{"compound": "W2N", "space_group": "I41/amd", "system": "free-standing 0.43 nm thick (100) film, 2 atomic layers", "method": "r2SCAN", "remark": "this method missed its lab check on elements' work functions", "work function [eV]": 4.25}
{"compound": "Al3Hf", "space_group": "I4/mmm", "system": "free-standing 1.28 nm diameter [110] nanowire, D022 structure, 42 atoms per repeat, as Al31Hf11", "method": "r2SCAN", "remark": "this method missed its lab check on elements' work functions", "work function [eV]": 3.99}
{"compound": "O-covered Ir(100) at a coverage of 10.2 O atoms/nm², starting from the clean surface", "system": "in-plane supercell area: 1.18 nm2", "method": "r²SCAN+rVV10", "remark": "a rebuilt layer, which a real surface needn't reach; this method missed its lab check on level shifts", "work function [eV]": 6.55, "work function shift with respect to the unmodified surface [eV]": 0.82}
{"compound": "S-covered Rh(100) at a coverage of 7.0 S atoms/nm², starting from the clean surface", "system": "in-plane supercell area: 1.15 nm2", "method": "r²SCAN+rVV10", "remark": "its electronic state is in doubt; r2SCAN+rVV10's magnetism here may be an artefact; this method missed its lab check on level shifts", "work function [eV]": 5.22, "work function shift with respect to the unmodified surface [eV]": 0.02}
{"compound": "adlayer of NO on the Al-terminated (10-11) surface of Ni2Al3", "system": "periodic surface cell of 1.21 square nanometres", "method": "rev-vdW-DF2", "remark": "the surface itself rearranges", "WF at 9.9 per nm² [eV]": 5.62, "Bader net charge per adsorbed species (mean) at 9.9/nm² [e]": -2.28, "WF at 10.8 per nm² [eV]": 5.77, "Bader net charge per adsorbed species (mean) at 10.8/nm² [e]": -2.15}
{"compound": "CoSi", "space_group": "P213, no. 198", "system": "isolated 0.62 nm thick (110) slab, 12-layer slab, both surfaces Si-terminated, cut 0.58 Å above the underlying Co/Si layer, ordered F overlayer at 3.7 atoms/nm² on the upper surface only", "method": "RPBE on rescaled r²SCAN geometries", "remark": "this method missed its lab check on elements' work functions", "work function Φ averaged over both faces [eV]": 5.01}
{"compound": "ScAl", "space_group": "Pm-3m, no. 221", "system": "freestanding NW (wire axis ∥ [110], D = 1.36 nm), 36 atoms per unit cell, composition Al18Sc18", "method": "PBEsol on rescaled r²SCAN geometries", "remark": "this method missed its lab check on elements' work functions", "work function [eV]": 3.54}